DFT results

## diffusion of Mn through the fcc Rh lattice
DFT-PBEsol results
remark: the same calculation in r2SCAN missed its lab check
energy penalty for substitutional occupancy by Mn relative to its most stable state there: 0.00 eV
substitutional manganese–rhodium vacancy pair energy relative to the most stable manganese state there: 2.03 eV

## interfacial diffusion of Mn at the Rh(111)/α-quartz SiO₂(0001) coincidence interface with O termination, 13:4 lattice match, 13.9° rotation, strains of -1.5% and -1.5% in SiO₂
DFT (r2SCAN) results
remark: this method missed its lab check; an idealized interface
energy penalty for substitutional occupancy by Mn relative to its most stable state there: 0.00 eV